First-principles data

surface-hydroxylated m-HfO₂(-111) (2.3 OH_t and 2.3 OH_br per nm²), Se atom (in HSe; bonded to H, and to Hf of the surface; accepting an H bond from O) of reacted H2Se (split into HSe (on Hf) and H (on O)), surface coverage 0.76 nm⁻² / r2SCAN+rVV10 (remark: other products may be lower) / bond length d(Se-H): 1.47 angstrom / adsorbate–surface Se–Hf bond length: 2.79 angstrom / H···A hydrogen-bond length (accepted from O): 2.10 angstrom / vertical distance above the highest heavy atom of the adsorbate-free surface: 1.0 angstrom